Within DFT (LDA), the (110) surface of ScZrRuCo (space group F-43m) (11.2 Å film) is found to have a calculated VBM–CBM gap of 0.00 eV. Within DFT (LDA), V_Sr× (next to 12 Al, 3 Ca and 1 Sr) in monoclinic ordered Sr0.75Ca0.25Al2 (space group Cm) (pure-element reservoirs, 36-atom supercell) (remark: doubtful: it includes the strain energy of another functional's geometry) is found to have a formation energy of 2.24 eV. Within DFT-PBEsol, a (100)-oriented tetragonal Fe3Ni4Ga surface (space group I4/mmm) (8.8 Å thick film) is found to have a surface formation energy of 2.45 J/m2. rhombohedral Ca3Au4Sn (space group R-3m) was studied in r2SCAN+rVV10, where its electronic density of states near the Fermi level (within about 0.4 eV) equals 0.370 states/eV per atom.